Calculated properties

crystal; space group; functional; result
Y4Pd3Pt; Pm; r2SCAN; enthalpy of formation -1.04 eV per atom
Dy2ZrS5; Pnma; r2SCAN; energy separation ΔE to the next valence band 0.12 eV
C30H39N3O7; P1; r2SCAN+rVV10; "Bader partial charge averaged over C sites 0.32 e; Bader partial charge averaged over H sites 0.07 e; Bader partial charge averaged over O sites -1.20 e; Bader partial charge averaged over N sites -1.28 e"
AgTiF5; C2/c; r2SCAN + spin-orbit coupling; "energy separation of the spin-split valence bands 0.00 meV; k-linear spin-splitting coefficient of the valence band 0.00 eV Å; spin splitting of the conduction band 0.00 meV; spin-splitting coefficient α_CB 0.00 eV Å"
Y2Cr4Si3C3; C2/c; r2SCAN; "⟨V_Bader⟩(Y) 13.3 Å³; ⟨V_Bader⟩(Cr) 9.7 Å³; ⟨V_Bader⟩(Si) 18.5 Å³; ⟨V_Bader⟩(C) 11.2 Å³"
Y4As2PSe; P2/m; r2SCAN; "elastic tensor component C11 160 GPa; elastic tensor component C12 41.1 GPa; elastic tensor component C13 54.6 GPa; elastic tensor component C22 160 GPa; elastic tensor component C23 54.6 GPa; elastic tensor component C33 145 GPa"
K3Er2SbTe6; C2/m; r2SCAN+rVV10; "electron density-of-states effective mass 3.3 m_0; N_c at 300 K 1.5e+20 per cm³; energy separation to the next conduction band 0.03 eV; m_h* 1.2 m_0; hole DOS mass m_dh 4.8 m_0; N_v at 300 K 2.7e+20 per cm³"
YAl2B28; P1; r2SCAN + spin-orbit coupling; r²SCAN bandgap including SOC 0.16 eV
Na2Tl2CoF6; C2/m; r2SCAN+U; "electron mass 4° off the a-axis 0.60 m_0; electron effective mass along [010] 0.64 m_0; electron effective mass in a direction tilted 4 degrees from the perpendicular to the ab plane 2.6 m_0"
BaCdAsI; R-3m; r2SCAN+rVV10; m_n* parallel to the (001) plane 0.11 m_0
Pb8Fe3F24; P-1; r2SCAN+U; Θ_CW -93 K
Na2Cu2ThS4; C2/m; r2SCAN; "⟨V_Bader⟩(Na) 10.2 Å³; ⟨V_Bader⟩(Cu) 13.3 Å³; ⟨V_Bader⟩(Th) 20.0 Å³; ⟨V_Bader⟩(S) 30.4 Å³"
Cs4Hg2PbSn; Amm2; r2SCAN; "electron density-of-states effective mass 0.84 m_0; N_c at 300 K 1.9e+19 per cm³; energy separation to the next conduction band 0.29 eV; m_h* 1.2 m_0; hole DOS mass m_dh 1.3 m_0; N_v at 300 K 3.7e+19 per cm³"
CrP4O12; C2/c; r2SCAN+U; "Cr 3d electron count per atom (filled states) 3.9; occupied Cr 3d band centre relative to E_F -3.16 eV; P 3p electron count per atom (filled states) 1.1; occupied P 3p band centre relative to E_F -6.47 eV; O 2p electron count per atom (filled states) 4.9; occupied O 2p band centre relative to E_F -3.74 eV"
BaZnMnSe3; Cmcm; r2SCAN+rVV10; net magnetic moment μ 0.00 μB per atom
FeW3(PO4)6; P1; r2SCAN+U; "Bader partial charge averaged over Fe sites 2.12 e; Bader partial charge averaged over W sites 3.06 e; Bader partial charge averaged over P sites 3.92 e; Bader partial charge averaged over O sites -1.45 e"